First-principles data

r²SCAN run on a-InGaZnO4 obtained at a quenching rate of 270 K ps⁻¹, O atom (bonded to 3 In and 1 Zn at 2.02 to 2.32 Å), defect-free, quenched sample 7 (remark: such values missed their lab check; a learned potential made the glass) finished: ¹⁷O quadrupole coupling constant (C_Q) = -3.57 MHz, quadrupolar asymmetry = 0.89